Relaxed structures from a DFT study of these cases:
- a 2-atom Ta cluster on bare Ge(100), with buckled dimers (p(2×2))
- a single Ta adatom on bare Ge(100), with buckled dimers (p(2×2))
- a 3-atom Ta cluster on bare Ge(100), with buckled dimers (p(2×2))

They can include metastable forms and reference structures, such as a clean host or a free molecule. Learned potentials proposed many of the starting structures, and made any amorphous part.

A slab (Ge56H16Ta, net moment 1 μB), relaxed in r2SCAN+rVV10 with the first 32 atoms held:
73
Lattice="11.3135 0 0 0 11.3135 0 0 0 28.2" pbc="T T F"
H 3.683 0.842 2.007
H 9.322 0.855 2
H 4.815 1.974 2.007
H 10.459 1.992 2
H 0.855 3.665 2
H 6.499 3.683 2.007
H 1.992 4.802 2
H 7.63 4.815 2.007
H 3.665 6.512 2
H 9.34 6.499 2.007
H 4.802 7.648 2
H 10.472 7.63 2.007
H 0.842 9.34 2.007
H 6.512 9.322 2
H 1.974 10.472 2.007
H 7.648 10.459 2
Ge 2.828 0 2.938
Ge 8.485 0 2.938
Ge 0 2.828 2.938
Ge 5.657 2.828 2.938
Ge 2.828 5.657 2.938
Ge 8.485 5.657 2.938
Ge 0 8.485 2.938
Ge 5.657 8.485 2.938
Ge 1.414 1.414 4.352
Ge 7.071 1.414 4.352
Ge 4.243 4.242 4.352
Ge 9.899 4.242 4.352
Ge 1.414 7.071 4.352
Ge 7.071 7.071 4.352
Ge 4.243 9.899 4.352
Ge 9.899 9.899 4.352
Ge 2.798 2.848 5.748
Ge 0.042 5.632 5.746
Ge 8.508 2.802 5.752
Ge 5.622 5.693 5.755
Ge 2.832 8.487 5.798
Ge 8.45 8.531 5.751
Ge 5.701 11.254 5.751
Ge 11.311 11.309 5.796
Ge 4.316 1.452 7.045
Ge 9.84 7.017 7.045
Ge 7.066 4.25 7.057
Ge 9.878 1.4 7.237
Ge 1.424 4.246 7.226
Ge 1.417 9.905 7.223
Ge 4.252 7.093 7.259
Ge 7.067 9.884 7.273
Ge 5.678 2.87 8.476
Ge 8.41 5.671 8.471
Ge 11.298 2.847 8.629
Ge 8.468 0.006 8.706
Ge 3.011 0.188 8.656
Ge 2.855 5.62 8.666
Ge 11.106 8.314 8.662
Ge 5.683 8.463 8.742
Ta 1.407 9.903 9.9
Ge 4.381 4.255 10.046
Ge 9.856 4.303 10.002
Ge 6.904 1.382 10.053
Ge 7.141 6.979 10.101
Ge 1.548 7.096 10.143
Ge 1.263 1.397 10.153
Ge 4.267 9.897 10.177
Ge 9.848 9.911 10.194
Ge 3.468 2.127 10.848
Ge 7.697 3.552 10.843
Ge 10.64 6.445 10.874
Ge 5.178 0.435 11.645
Ge 6.054 5.283 11.641
Ge 8.862 8.064 11.614
Ge 2.698 8.675 11.755
Ge 0.117 11.129 11.761

A slab (Ge56H16Ta), relaxed in r2SCAN+rVV10 with the first 32 atoms held:
73
Lattice="11.3135 0 0 0 11.3135 0 0 0 28.2" pbc="T T F"
H 3.683 0.842 2.007
H 9.322 0.855 2
H 4.815 1.974 2.007
H 10.459 1.992 2
H 0.855 3.665 2
H 6.499 3.683 2.007
H 1.992 4.802 2
H 7.63 4.815 2.007
H 3.665 6.512 2
H 9.34 6.499 2.007
H 4.802 7.648 2
H 10.472 7.63 2.007
H 0.842 9.34 2.007
H 6.512 9.322 2
H 1.974 10.472 2.007
H 7.648 10.459 2
Ge 2.828 0 2.938
Ge 8.485 0 2.938
Ge 0 2.828 2.938
Ge 5.657 2.828 2.938
Ge 2.828 5.657 2.938
Ge 8.485 5.657 2.938
Ge 0 8.485 2.938
Ge 5.657 8.485 2.938
Ge 1.414 1.414 4.352
Ge 7.071 1.414 4.352
Ge 4.243 4.242 4.352
Ge 9.899 4.242 4.352
Ge 1.414 7.071 4.352
Ge 7.071 7.071 4.352
Ge 4.243 9.899 4.352
Ge 9.899 9.899 4.352
Ge 11.259 0.04 5.75
Ge 5.617 5.711 5.75
Ge 2.809 2.848 5.754
Ge 8.52 2.803 5.751
Ge 0.008 5.649 5.796
Ge 2.853 8.45 5.751
Ge 8.491 8.479 5.797
Ge 5.696 11.274 5.758
Ge 7.005 4.2 7.042
Ge 1.457 9.966 7.042
Ge 4.252 1.404 7.065
Ge 1.424 4.232 7.245
Ge 9.911 7.058 7.221
Ge 9.883 1.418 7.255
Ge 4.238 7.087 7.255
Ge 7.086 9.884 7.259
Ge 2.874 0.011 8.478
Ge 5.645 2.784 8.477
Ge 8.49 0.001 8.704
Ge 0.037 2.786 8.678
Ge 8.319 5.437 8.66
Ge 2.871 5.62 8.678
Ge 5.656 8.479 8.704
Ge 0.218 8.651 8.659
Ta 9.902 7.067 9.887
Ge 6.942 1.389 10.048
Ge 4.268 10.028 10.048
Ge 1.401 1.251 10.055
Ge 4.405 4.255 10.055
Ge 10.032 4.239 10.179
Ge 1.417 6.939 10.177
Ge 7.062 7.071 10.165
Ge 9.898 9.908 10.164
Ge 3.546 2.11 10.806
Ge 7.821 3.528 10.85
Ge 2.13 9.15 10.85
Ge 5.235 0.422 11.647
Ge 6.127 5.238 11.634
Ge 0.418 10.842 11.634
Ge 8.606 8.365 11.689
Ge 11.104 5.867 11.83

A slab (Ge56H16Ta), relaxed in PBEsol with the first 32 atoms held:
73
Lattice="11.3135 0 0 0 11.3135 0 0 0 28.2" pbc="T T F"
H 3.683 0.842 2.007
H 9.322 0.855 2
H 4.815 1.974 2.007
H 10.459 1.992 2
H 0.855 3.665 2
H 6.499 3.683 2.007
H 1.992 4.802 2
H 7.63 4.815 2.007
H 3.665 6.512 2
H 9.34 6.499 2.007
H 4.802 7.648 2
H 10.472 7.63 2.007
H 0.842 9.34 2.007
H 6.512 9.322 2
H 1.974 10.472 2.007
H 7.648 10.459 2
Ge 2.828 0 2.938
Ge 8.485 0 2.938
Ge 0 2.828 2.938
Ge 5.657 2.828 2.938
Ge 2.828 5.657 2.938
Ge 8.485 5.657 2.938
Ge 0 8.485 2.938
Ge 5.657 8.485 2.938
Ge 1.414 1.414 4.352
Ge 7.071 1.414 4.352
Ge 4.243 4.242 4.352
Ge 9.899 4.242 4.352
Ge 1.414 7.071 4.352
Ge 7.071 7.071 4.352
Ge 4.243 9.899 4.352
Ge 9.899 9.899 4.352
Ge 11.251 0.05 5.754
Ge 2.81 2.846 5.76
Ge 8.522 2.8 5.754
Ge 0.003 5.652 5.801
Ge 5.609 5.718 5.755
Ge 2.859 8.447 5.75
Ge 8.494 8.474 5.797
Ge 5.699 11.271 5.764
Ge 6.999 4.199 7.04
Ge 1.463 9.973 7.03
Ge 4.253 1.399 7.078
Ge 1.423 4.234 7.25
Ge 9.896 7.05 7.237
Ge 9.88 1.425 7.276
Ge 4.234 7.089 7.273
Ge 7.093 9.88 7.264
Ge 2.868 0.006 8.5
Ge 5.647 2.784 8.496
Ge 0.229 8.639 8.643
Ge 0.039 2.797 8.698
Ge 8.298 5.4 8.709
Ge 2.862 5.62 8.694
Ge 5.662 8.482 8.717
Ge 8.495 11.304 8.72
Ta 9.899 7.067 9.874
Ge 1.386 1.243 10.077
Ge 6.94 1.374 10.065
Ge 4.411 4.269 10.076
Ge 4.283 10.034 10.071
Ge 10.054 4.262 10.225
Ge 1.4 6.944 10.195
Ge 7.076 7.082 10.19
Ge 9.925 9.896 10.17
Ge 3.563 2.095 10.783
Ge 7.818 3.531 10.835
Ge 2.116 9.175 10.835
Ge 5.24 0.424 11.678
Ge 6.144 5.241 11.651
Ge 8.636 8.355 11.715
Ge 0.41 10.845 11.676
Ge 11.069 5.932 11.88

A slab (Ge56H16Ta), relaxed in rev-vdW-DF2 with the first 32 atoms held:
73
Lattice="11.3135 0 0 0 11.3135 0 0 0 28.2" pbc="T T F"
H 3.683 0.842 2.007
H 9.322 0.855 2
H 4.815 1.974 2.007
H 10.459 1.992 2
H 0.855 3.665 2
H 6.499 3.683 2.007
H 1.992 4.802 2
H 7.63 4.815 2.007
H 3.665 6.512 2
H 9.34 6.499 2.007
H 4.802 7.648 2
H 10.472 7.63 2.007
H 0.842 9.34 2.007
H 6.512 9.322 2
H 1.974 10.472 2.007
H 7.648 10.459 2
Ge 2.828 0 2.938
Ge 8.485 0 2.938
Ge 0 2.828 2.938
Ge 5.657 2.828 2.938
Ge 2.828 5.657 2.938
Ge 8.485 5.657 2.938
Ge 0 8.485 2.938
Ge 5.657 8.485 2.938
Ge 1.414 1.414 4.352
Ge 7.071 1.414 4.352
Ge 4.243 4.242 4.352
Ge 9.899 4.242 4.352
Ge 1.414 7.071 4.352
Ge 7.071 7.071 4.352
Ge 4.243 9.899 4.352
Ge 9.899 9.899 4.352
Ge 11.255 0.046 5.786
Ge 2.811 2.846 5.786
Ge 8.522 2.8 5.78
Ge 5.611 5.715 5.786
Ge 11.312 5.657 5.835
Ge 2.857 8.448 5.78
Ge 8.496 8.474 5.83
Ge 5.698 11.272 5.797
Ge 4.252 1.404 7.14
Ge 6.999 4.191 7.102
Ge 1.466 9.971 7.102
Ge 9.88 1.423 7.324
Ge 1.422 4.234 7.297
Ge 4.233 7.09 7.324
Ge 9.904 7.066 7.311
Ge 7.091 9.879 7.321
Ge 2.877 0.006 8.597
Ge 5.65 2.78 8.596
Ge 0.04 2.793 8.767
Ge 8.326 5.417 8.764
Ge 2.863 5.617 8.767
Ge 5.665 8.472 8.799
Ge 0.239 8.643 8.763
Ge 8.498 11.305 8.799
Ta 9.898 7.072 10
Ge 1.378 1.246 10.191
Ge 6.945 1.362 10.19
Ge 4.41 4.278 10.191
Ge 4.295 10.025 10.19
Ge 10.043 4.24 10.321
Ge 1.416 6.928 10.321
Ge 7.058 7.052 10.298
Ge 9.918 9.912 10.297
Ge 3.555 2.102 10.96
Ge 7.81 3.526 11.02
Ge 2.131 9.16 11.02
Ge 6.101 5.266 11.849
Ge 0.391 10.868 11.849
Ge 5.267 0.39 11.854
Ge 8.614 8.356 11.857
Ge 11.065 5.905 12.021

A slab (Ge56H16Ta2, net moment 1 μB), relaxed in r2SCAN+rVV10 with the first 32 atoms held:
74
Lattice="11.3135 0 0 0 11.3135 0 0 0 28.2" pbc="T T F"
H 3.683 0.842 2.007
H 9.322 0.855 2
H 4.815 1.974 2.007
H 10.459 1.992 2
H 0.855 3.665 2
H 6.499 3.683 2.007
H 1.992 4.802 2
H 7.63 4.815 2.007
H 3.665 6.512 2
H 9.34 6.499 2.007
H 4.802 7.648 2
H 10.472 7.63 2.007
H 0.842 9.34 2.007
H 6.512 9.322 2
H 1.974 10.472 2.007
H 7.648 10.459 2
Ge 2.828 0 2.938
Ge 8.485 0 2.938
Ge 0 2.828 2.938
Ge 5.657 2.828 2.938
Ge 2.828 5.657 2.938
Ge 8.485 5.657 2.938
Ge 0 8.485 2.938
Ge 5.657 8.485 2.938
Ge 1.414 1.414 4.352
Ge 7.071 1.414 4.352
Ge 4.243 4.242 4.352
Ge 9.899 4.242 4.352
Ge 1.414 7.071 4.352
Ge 7.071 7.071 4.352
Ge 4.243 9.899 4.352
Ge 9.899 9.899 4.352
Ge 11.273 0.035 5.777
Ge 8.532 2.801 5.755
Ge 2.769 2.866 5.754
Ge 11.303 5.644 5.765
Ge 5.643 5.69 5.758
Ge 2.853 8.481 5.763
Ge 8.434 8.544 5.775
Ge 5.655 11.294 5.756
Ge 4.235 1.453 7.081
Ge 7.07 4.22 7.077
Ge 9.849 7.082 7.125
Ge 1.431 9.937 7.129
Ge 1.388 4.246 7.246
Ge 4.241 7.061 7.232
Ge 9.896 1.431 7.277
Ge 7.038 9.934 7.263
Ge 0.682 7.801 8.123
Ge 5.677 2.815 8.504
Ge 2.879 0.1 8.644
Ge 8.445 5.562 8.626
Ge 8.445 0.034 8.699
Ge 0.005 2.844 8.721
Ge 2.872 5.607 8.661
Ge 5.633 8.48 8.673
Ta 10.049 7.287 9.882
Ta 1.191 9.751 9.879
Ge 7.078 1.544 10.083
Ge 4.24 4.078 10.056
Ge 9.861 9.943 10.108
Ge 1.364 1.397 10.205
Ge 9.922 4.29 10.204
Ge 7.148 7.195 10.152
Ge 4.117 9.775 10.17
Ge 1.566 6.904 10.329
Ge 4.907 0.678 10.836
Ge 6.393 4.965 10.832
Ge 3.234 2.367 11.661
Ge 8.082 3.287 11.653
Ge 0.049 11.233 11.717
Ge 11.091 5.906 11.798
Ge 8.64 8.403 11.778
Ge 2.487 8.706 11.854

A slab (Ge56H16Ta2), relaxed in PBEsol with the first 32 atoms held:
74
Lattice="11.3135 0 0 0 11.3135 0 0 0 28.2" pbc="T T F"
H 3.683 0.842 2.007
H 9.322 0.855 2
H 4.815 1.974 2.007
H 10.459 1.992 2
H 0.855 3.665 2
H 6.499 3.683 2.007
H 1.992 4.802 2
H 7.63 4.815 2.007
H 3.665 6.512 2
H 9.34 6.499 2.007
H 4.802 7.648 2
H 10.472 7.63 2.007
H 0.842 9.34 2.007
H 6.512 9.322 2
H 1.974 10.472 2.007
H 7.648 10.459 2
Ge 2.828 0 2.938
Ge 8.485 0 2.938
Ge 0 2.828 2.938
Ge 5.657 2.828 2.938
Ge 2.828 5.657 2.938
Ge 8.485 5.657 2.938
Ge 0 8.485 2.938
Ge 5.657 8.485 2.938
Ge 1.414 1.414 4.352
Ge 7.071 1.414 4.352
Ge 4.243 4.242 4.352
Ge 9.899 4.242 4.352
Ge 1.414 7.071 4.352
Ge 7.071 7.071 4.352
Ge 4.243 9.899 4.352
Ge 9.899 9.899 4.352
Ge 11.269 0.035 5.786
Ge 8.535 2.798 5.755
Ge 2.768 2.871 5.762
Ge 11.303 5.639 5.775
Ge 5.632 5.698 5.763
Ge 2.855 8.486 5.776
Ge 8.436 8.547 5.784
Ge 5.659 11.289 5.753
Ge 4.233 1.446 7.075
Ge 7.062 4.223 7.067
Ge 9.861 7.091 7.139
Ge 1.422 9.931 7.149
Ge 9.894 1.441 7.296
Ge 1.389 4.24 7.276
Ge 4.249 7.069 7.269
Ge 7.027 9.937 7.278
Ge 0.849 7.65 8.051
Ge 5.65 2.834 8.513
Ge 2.916 0.117 8.673
Ge 8.379 0.099 8.717
Ge 8.416 5.523 8.652
Ge 2.852 5.627 8.71
Ge 5.658 8.477 8.731
Ge 0.01 2.83 8.767
Ge 9.947 9.824 9.678
Ta 10.071 7.267 9.8
Ta 1.226 9.726 9.819
Ge 7.052 1.605 10.146
Ge 4.219 4.07 10.111
Ge 9.921 4.298 10.246
Ge 7.201 7.173 10.207
Ge 4.11 9.775 10.223
Ge 1.379 1.365 10.256
Ge 1.471 6.999 10.398
Ge 4.852 0.724 10.832
Ge 6.435 4.917 10.84
Ge 11.255 11.127 11.595
Ge 3.2 2.38 11.75
Ge 8.116 3.279 11.751
Ge 8.816 8.388 11.764
Ge 10.977 5.956 11.887
Ge 2.415 8.823 11.942

A slab (Ge56H16Ta2), relaxed in rev-vdW-DF2 with the first 32 atoms held:
74
Lattice="11.3135 0 0 0 11.3135 0 0 0 28.2" pbc="T T F"
H 3.683 0.842 2.007
H 9.322 0.855 2
H 4.815 1.974 2.007
H 10.459 1.992 2
H 0.855 3.665 2
H 6.499 3.683 2.007
H 1.992 4.802 2
H 7.63 4.815 2.007
H 3.665 6.512 2
H 9.34 6.499 2.007
H 4.802 7.648 2
H 10.472 7.63 2.007
H 0.842 9.34 2.007
H 6.512 9.322 2
H 1.974 10.472 2.007
H 7.648 10.459 2
Ge 2.828 0 2.938
Ge 8.485 0 2.938
Ge 0 2.828 2.938
Ge 5.657 2.828 2.938
Ge 2.828 5.657 2.938
Ge 8.485 5.657 2.938
Ge 0 8.485 2.938
Ge 5.657 8.485 2.938
Ge 1.414 1.414 4.352
Ge 7.071 1.414 4.352
Ge 4.243 4.242 4.352
Ge 9.899 4.242 4.352
Ge 1.414 7.071 4.352
Ge 7.071 7.071 4.352
Ge 4.243 9.899 4.352
Ge 9.899 9.899 4.352
Ge 11.284 0.017 5.822
Ge 8.534 2.803 5.784
Ge 2.774 2.862 5.789
Ge 11.292 5.644 5.812
Ge 5.639 5.694 5.783
Ge 2.851 8.496 5.809
Ge 8.458 8.525 5.824
Ge 5.659 11.285 5.777
Ge 4.238 1.437 7.137
Ge 7.061 4.23 7.13
Ge 9.899 1.438 7.33
Ge 1.387 4.229 7.31
Ge 4.26 7.071 7.297
Ge 9.87 7.076 7.259
Ge 1.429 9.92 7.254
Ge 7.032 9.931 7.31
Ge 0.894 7.611 8.239
Ge 5.65 2.836 8.604
Ge 2.846 5.638 8.748
Ge 2.944 0.109 8.793
Ge 8.383 0.094 8.762
Ge 0.012 2.823 8.832
Ge 8.405 5.494 8.79
Ge 5.667 8.47 8.792
Ge 9.946 9.822 9.767
Ta 10.082 7.253 9.963
Ta 1.237 9.715 9.97
Ge 4.211 4.089 10.22
Ge 7.069 1.589 10.255
Ge 7.184 7.179 10.329
Ge 4.138 9.752 10.345
Ge 1.393 1.387 10.363
Ge 9.924 4.254 10.374
Ge 1.514 6.957 10.63
Ge 4.868 0.707 11.001
Ge 6.432 4.925 11.026
Ge 11.238 11.149 11.716
Ge 3.184 2.414 11.923
Ge 8.14 3.223 11.944
Ge 8.794 8.425 11.896
Ge 10.963 5.917 12.071
Ge 2.438 8.84 12.131
